First-principles data

When tetragonal In14GaBi [P4/mmm] is calculated with DFT (r2SCAN), the mean atomic volume is 26.4 A^3/atom.